We ran MACE-MPA-0 (machine-learned potential) on A15 V₃Au (biaxially strained by +2.4% in the (001) plane) (remark: without LO-TO splitting) and found that its top zone-centre optical mode is 203 cm-1.

We ran r2SCAN+SOC on AgCu2AuSn2 (space group I4mm) (+5.4% shear strain between [110] and [001]) and found that its calculated band-gap energy is 0.00 eV.